First-principles data

| crystal | space group | functional | energy separation between the two highest valence bands [eV] |
|---|---|---|---|
| monoclinic sodium monosilicide (NaSi) | No. 15 | r²SCAN | 0.05 |
| cubic K2MgHgF6 | No. 225 | r²SCAN | 0.00 |
| orthorhombic La2Al4O9 | No. 55 | r²SCAN | 0.00 |
| tetragonal Ag2CdSnTe4 | No. 121 | r2SCAN+rVV10 | 0.00 |
| alpha-niobium oxide phosphate | - | r²SCAN | 0.00 |
| Rb6IBr5 | C2/m | r2SCAN+rVV10 | 0.00 |
| CuMgScTe3 | P21/m | r2SCAN+rVV10 | 0.08 |
| trigonal Ta3SeBr6Cl | No. 156 | r2SCAN+rVV10 | 0.00 |
| rhombohedral LaIClF | No. 160 | r2SCAN+rVV10 | 0.00 |
| monoclinic Nb2Se9 | No. 15 | r2SCAN+rVV10 | 0.00 |
| tetragonal Rb2KHg2Cl7 | No. 139 | r2SCAN+rVV10 | 0.00 |
| orthorhombic CdPd2(PO4)2 | No. 70 | r²SCAN | 0.00 |
| tetragonal LiTlPo | No. 129 | r2SCAN+rVV10 | 0.24 |
| C6H6BBrO2 | P-1 | r2SCAN+rVV10 | 0.07 |
| orthorhombic RbNa2H3 | No. 71 | r²SCAN | 0.72 |
| monoclinic TbHoO2(OH)2 | No. 6 | r²SCAN | 0.38 |
| half-Heusler LuNiSb | F-43m | r²SCAN | 0.00 |
| Mo2Se3S | P3m1 | r2SCAN+rVV10 | 0.37 |
| triclinic C9H9Cl3 | No. 2 | r2SCAN+rVV10 | 0.01 |
| monoclinic C11H12N6O3 | No. 9 | r2SCAN+rVV10 | 0.07 |
| trigonal Mg3In2S6 | No. 156 | r2SCAN+rVV10 | 0.12 |
| rhombohedral Fr2NaAl3F12 | No. 166 | r²SCAN | 0.00 |
| LiSrSmS3 | C2/m | r²SCAN | 0.08 |
| rhombohedral Na8GeSi6O18 | No. 166 | r²SCAN | 0.00 |
| C24H20AlCl4P | I-4 | r2SCAN+rVV10 | 0.00 |
| trigonal Sr3MgSb2O9 | No. 164 | r²SCAN | 0.00 |
| ScMo2O7F | P2/c | r²SCAN | 0.00 |
| tetragonal NaGaI2 | No. 123 | r2SCAN+rVV10 | 2.28 |
| BaTa2N4 | Cc | r²SCAN | 0.05 |
| tetragonal GeSi3 | No. 115 | r²SCAN | 0.00 |
| orthorhombic silicon(IV) oxide (SiO2) | No. 74 | r²SCAN | 0.00 |
| orthorhombic Tl2PtBrCl3 | No. 38 | r2SCAN+rVV10 | 0.42 |